Calculated properties

cadmium selenate (space group Pmn2_1, no. 31), free holes | r2SCAN + spin-orbit coupling | maximum power factor divided by relaxation time at 300 K 25 ×10¹⁰ W/(m K² s) | maximum power factor divided by relaxation time at 600 K 37 ×10¹⁰ W/(m K² s) | maximum power factor divided by relaxation time at 900 K 40 ×10¹⁰ W/(m K² s)
Cs1 H5 N2 (space group Pnma, no. 62), electrons in the conduction band | HSE06 + spin-orbit coupling | maximum power factor divided by relaxation time at 300 K 2.7 ×10¹⁰ W/(m K² s) | maximum power factor divided by relaxation time at 600 K 7.4 ×10¹⁰ W/(m K² s) | maximum power factor divided by relaxation time at 900 K 14 ×10¹⁰ W/(m K² s)
cubic magnesium nitride, electrons in the conduction band | HSE06 + spin-orbit coupling | maximum power factor divided by relaxation time at 300 K 1.9 ×10¹⁰ W/(m K² s) | maximum power factor divided by relaxation time at 600 K 5.2 ×10¹⁰ W/(m K² s) | maximum power factor divided by relaxation time at 900 K 9.4 ×10¹⁰ W/(m K² s)
In1 Sb2 Se1 (space group C2/m, no. 12), electrons in the conduction band | r2SCAN + spin-orbit coupling (remark: The undoped crystal's own electrons and holes change the coefficient by 10 μV/K or more up to 10¹⁹ per cm³ at 300 K, up to 10²⁰ at 600 K and up to 10²⁰ at 900 K, and the second set's often at heavier doping and lower temperature too. Those values, of which some even have their sign reversed, hang on the overlap, and on giving electrons and holes the same relaxation time. r2SCAN can close a real gap. HSE06 gives these bands a gap of 0.17 eV) | maximum power factor divided by relaxation time at 300 K 11 ×10¹⁰ W/(m K² s) | maximum power factor divided by relaxation time at 600 K 24 ×10¹⁰ W/(m K² s) | maximum power factor divided by relaxation time at 900 K 34 ×10¹⁰ W/(m K² s)
C14H12CdN8S2 (space group P-1, no. 2), free holes | r2SCAN + spin-orbit coupling (remark: The holes are so heavy that they may hop rather than move in bands, which the calculation assumes) | maximum power factor divided by relaxation time at 300 K 0.80 ×10¹⁰ W/(m K² s) | maximum power factor divided by relaxation time at 600 K 1.1 ×10¹⁰ W/(m K² s) | maximum power factor divided by relaxation time at 900 K 3.1 ×10¹⁰ W/(m K² s)
3R-tungsten diselenide, free holes | r2SCAN + spin-orbit coupling (remark: The undoped crystal's own electrons and holes change the coefficient by 10 μV/K or more up to 10¹⁸ per cm³ at 900 K, and the second set's often at heavier doping and lower temperature too. Those values hang on the gap, and on giving electrons and holes the same relaxation time. r2SCAN usually makes a gap too narrow. HSE06 gives these bands a gap of 1.36 eV) | maximum power factor divided by relaxation time at 300 K with a Seebeck coefficient magnitude of at least 100 μV/K 8.7 ×10¹⁰ W/(m K² s)
Ca3 Cr1 N4 (space group Pnma, no. 62), electrons in the conduction band | r2SCAN + spin-orbit coupling | maximum power factor divided by relaxation time at 300 K 5.8 ×10¹⁰ W/(m K² s) | maximum power factor divided by relaxation time at 600 K 15 ×10¹⁰ W/(m K² s) | maximum power factor divided by relaxation time at 900 K 21 ×10¹⁰ W/(m K² s)
AgCuZnSnTe4 (space group I-4), electrons | HSE06 + spin-orbit coupling | maximum power factor divided by relaxation time at 300 K 4.4 ×10¹⁰ W/(m K² s) | maximum power factor divided by relaxation time at 600 K 13 ×10¹⁰ W/(m K² s) | maximum power factor divided by relaxation time at 900 K 22 ×10¹⁰ W/(m K² s)
C1 F1 N2 Y1 (space group P2_1/m, no. 11), free holes | HSE06 + spin-orbit coupling | maximum power factor divided by relaxation time at 300 K 9.2 ×10¹⁰ W/(m K² s) | maximum power factor divided by relaxation time at 600 K 30 ×10¹⁰ W/(m K² s) | maximum power factor divided by relaxation time at 900 K 49 ×10¹⁰ W/(m K² s)
ordered Sr0.5Ca0.5O (space group I4_1/amd, no. 141), free holes | r2SCAN + spin-orbit coupling | maximum power factor divided by relaxation time at 300 K 44 ×10¹⁰ W/(m K² s) | maximum power factor divided by relaxation time at 600 K 99 ×10¹⁰ W/(m K² s) | maximum power factor divided by relaxation time at 900 K 130 ×10¹⁰ W/(m K² s)
Mg1 O8 S2 Sr1 (space group R-3, no. 148), free holes | HSE06 + spin-orbit coupling (remark: The holes are so heavy that they may hop rather than move in bands, which the calculation assumes) | maximum power factor divided by relaxation time at 300 K 17 ×10¹⁰ W/(m K² s) | maximum power factor divided by relaxation time at 600 K 23 ×10¹⁰ W/(m K² s) | maximum power factor divided by relaxation time at 900 K 23 ×10¹⁰ W/(m K² s)
ordered Mg0.5Zn0.5Se (space group Pmn2_1, no. 31), free holes | HSE06 + spin-orbit coupling | maximum power factor divided by relaxation time at 300 K 8.6 ×10¹⁰ W/(m K² s) | maximum power factor divided by relaxation time at 600 K 23 ×10¹⁰ W/(m K² s) | maximum power factor divided by relaxation time at 900 K 42 ×10¹⁰ W/(m K² s)
Ba3 P1 Sb2 (space group P-62m, no. 189), electrons in the conduction band | HSE06 + spin-orbit coupling | maximum power factor divided by relaxation time at 300 K 16 ×10¹⁰ W/(m K² s) | maximum power factor divided by relaxation time at 600 K 43 ×10¹⁰ W/(m K² s) | maximum power factor divided by relaxation time at 900 K 65 ×10¹⁰ W/(m K² s)
chalcopyrite In0.5Ga0.5Sb, electrons in the conduction band | HSE06 + spin-orbit coupling | maximum power factor divided by relaxation time at 300 K with a Seebeck coefficient magnitude of at least 100 μV/K 0.60 ×10¹⁰ W/(m K² s)
Ga1 In1 O6 Zn3 (space group R3m, no. 160), electrons in the conduction band | r2SCAN + spin-orbit coupling | maximum power factor divided by relaxation time at 300 K 1.9 ×10¹⁰ W/(m K² s) | maximum power factor divided by relaxation time at 600 K 5.3 ×10¹⁰ W/(m K² s) | maximum power factor divided by relaxation time at 900 K 9.6 ×10¹⁰ W/(m K² s)
Bi1 Ga1 O5 Zr1 (space group C2/c, no. 15), free holes | HSE06 + spin-orbit coupling | maximum power factor divided by relaxation time at 300 K with a Seebeck coefficient magnitude of at least 100 μV/K 5.2 ×10¹⁰ W/(m K² s)
silicon monotelluride (space group Cm, no. 8), free holes | r2SCAN + spin-orbit coupling (remark: The undoped crystal's own electrons and holes change the coefficient by 10 μV/K or more up to 10¹⁸ per cm³ at 600 K and up to 10¹⁹ at 900 K, and the second set's often at heavier doping and lower temperature too. Those values, of which some even have their sign reversed, hang on the gap, and on giving electrons and holes the same relaxation time. r2SCAN usually makes a gap too narrow. HSE06 gives these bands a gap of 0.92 eV) | maximum power factor divided by relaxation time at 300 K 14 ×10¹⁰ W/(m K² s) | maximum power factor divided by relaxation time at 600 K 30 ×10¹⁰ W/(m K² s) | maximum power factor divided by relaxation time at 900 K 49 ×10¹⁰ W/(m K² s)
AsSe2 (space group C2/m), holes | r2SCAN + spin-orbit coupling (remark: The undoped crystal's own electrons and holes change the coefficient by 10 μV/K or more up to 10¹⁹ per cm³ at 900 K, and the second set's often at heavier doping and lower temperature too. Those values hang on the gap, and on giving electrons and holes the same relaxation time. r2SCAN usually makes a gap too narrow. HSE06 gives these bands a gap of 1.08 eV) | maximum power factor divided by relaxation time at 300 K 24 ×10¹⁰ W/(m K² s) | maximum power factor divided by relaxation time at 600 K 58 ×10¹⁰ W/(m K² s) | maximum power factor divided by relaxation time at 900 K 89 ×10¹⁰ W/(m K² s)
Ge3 Pt2 (space group Pnma, no. 62), electrons in the conduction band | r2SCAN + spin-orbit coupling (remark: The undoped crystal's own electrons and holes change the coefficient by 10 μV/K or more up to 10²¹ per cm³ at 300 K, up to 10²¹ at 600 K and up to 10²¹ at 900 K, and the second set's often at heavier doping and lower temperature too. Those values hang on the overlap, and on giving electrons and holes the same relaxation time) | maximum power factor divided by relaxation time at 300 K 0.43 ×10¹⁰ W/(m K² s) | maximum power factor divided by relaxation time at 600 K 0.70 ×10¹⁰ W/(m K² s) | maximum power factor divided by relaxation time at 900 K 0.70 ×10¹⁰ W/(m K² s)
TlAgI2 (space group I4/mcm), holes | HSE06 + spin-orbit coupling | maximum power factor divided by relaxation time at 300 K with a Seebeck coefficient magnitude of at least 100 μV/K 2.9 ×10¹⁰ W/(m K² s)
Ag1 Er1 Pb1 (space group P-62m, no. 189), free holes | r2SCAN + spin-orbit coupling (remark: The undoped crystal's own electrons and holes change the coefficient by 10 μV/K or more up to 10²⁰ per cm³ at 300 K, up to 10²¹ at 600 K and up to 10²¹ at 900 K, and the second set's often at heavier doping and lower temperature too. Those values, of which some even have their sign reversed, hang on the overlap, and on giving electrons and holes the same relaxation time. r2SCAN can close a real gap. In the DFT code and without spin-orbit coupling, HSE06 gives these bands no gap) | maximum power factor divided by relaxation time at 300 K 3.9 ×10¹⁰ W/(m K² s) | maximum power factor divided by relaxation time at 600 K 8.9 ×10¹⁰ W/(m K² s) | maximum power factor divided by relaxation time at 900 K 12 ×10¹⁰ W/(m K² s)
Ag2 Ba1 Ca1 P2 (space group P-3m1, no. 164), electrons in the conduction band | r2SCAN + spin-orbit coupling (remark: The undoped crystal's own electrons and holes change the coefficient by 10 μV/K or more up to 10¹⁸ per cm³ at 300 K, up to 10¹⁹ at 600 K and up to 10²⁰ at 900 K, and the second set's often at heavier doping and lower temperature too. Those values, of which some even have their sign reversed, hang on the gap, and on giving electrons and holes the same relaxation time. r2SCAN usually makes a gap too narrow. HSE06 gives these bands a gap of 0.56 eV) | maximum power factor divided by relaxation time at 300 K with a Seebeck coefficient magnitude of at least 100 μV/K 14 ×10¹⁰ W/(m K² s)
La1 O4 Y1 (space group Cm, no. 8), free holes | HSE06 + spin-orbit coupling | maximum power factor divided by relaxation time at 300 K 24 ×10¹⁰ W/(m K² s) | maximum power factor divided by relaxation time at 600 K 37 ×10¹⁰ W/(m K² s) | maximum power factor divided by relaxation time at 900 K 41 ×10¹⁰ W/(m K² s)
weberite-type Y3TaO7 (space group C222_1, no. 20), electrons in the conduction band | r2SCAN + spin-orbit coupling | maximum power factor divided by relaxation time at 300 K 8.7 ×10¹⁰ W/(m K² s) | maximum power factor divided by relaxation time at 600 K 18 ×10¹⁰ W/(m K² s) | maximum power factor divided by relaxation time at 900 K 22 ×10¹⁰ W/(m K² s)